First-principles data

crystal & space group & system & theory & work function [eV] & measured \\
\hline
Cu1 Pb3 Y5(11$\bar{2}$2) surface & P6$_3$/mcm, no. 193 & - & r2SCAN+rVV10 & 3.58 & - \\
palladosilicide (Pd$_2$Si) & - & (30$\bar{3}$2) facet & r²SCAN & 4.73 & Pd2Si (P-62m): work function = 5.1 eV \\
A15 Ta$_3$Sn(310) surface & - & - & r²SCAN & 4.12 & - \\
BaPd3Au2 & Cmmm & (041) surface & r²SCAN & 3.68 & - \\
Co1 Sc3(001) surface & Cmcm, no. 63 & spin-paired calculation & r²SCAN & 3.01 & - \\
Zr3Co & Cmcm & (010) surface & r²SCAN & 3.79 & - \\
Nb1 Sn2(10$\bar{1}$1) surface & P6$_2$22, no. 180 & - & r²SCAN & 4.37 & - \\
Cu1 O1 Ti3(130) surface & Cmcm, no. 63 & - & r²SCAN & 3.83 & - \\
In2 La1 Pd1(130) surface & Cmcm, no. 63 & - & r²SCAN & 3.52 & - \\
B1 Ni1 Ta4(111) surface & P4/mcc, no. 124 & spin-paired calculation & r²SCAN & 3.84 & - \\
Ge1 Ir1 Mg1(112) surface & Pnma, no. 62 & - & r²SCAN & 4.35 & - \\
Au2 Bi2 Cs1(112) surface & I4/mmm, no. 139 & - & r2SCAN+rVV10 & 3.55 & - \\
In2 Pd2 Y1(010) surface & P2$_1$/m, no. 11 & - & r²SCAN & 3.99 & - \\
Nb3 Tc1(113) surface & P4/mmm, no. 123 & - & r²SCAN & 3.72 & - \\
Cu1 Ni2 Ti1(001) surface & Pmmn, no. 59 & spin-paired calculation & r2SCAN+rVV10 & 4.82 & - \\
Fe1 Ge1 Sc1(10$\bar{1}$0) surface & P$\bar{6}$2m, no. 189 & - & r²SCAN & 3.14 & - \\
C1 V2(01$\bar{1}$1) surface & P$\bar{3}$m1, no. 164 & - & GGA-PBEsol & 4.71 & - \\
Co4 Fe1 Ni4(110) surface & I4/mmm, no. 139 & - & r²SCAN & 4.49 & - \\
As1 Hf1 Se1(011) surface & Immm, no. 71 & - & r2SCAN+rVV10 & 5.06 & - \\
C4 Nb1 Zr4(001) surface & I4/m, no. 87 & - & GGA-PBEsol & 3.66 & - \\
Ga1 Ho5 Tl2(101) surface & I4/mcm, no. 140 & - & r²SCAN & 3.25 & - \\
Ag1 Te5(100) surface & Cmcm, no. 63 & - & r2SCAN+rVV10 & 4.97 & - \\
C49 ZrSi$_2$(151) surface & - & - & r²SCAN & 4.17 & ZrSi2 (Cmcm): work function = 3.95 eV \\
Al1 Ir2 Zn1(110) surface & P4/mmm, no. 123 & - & r²SCAN & 4.97 & - \\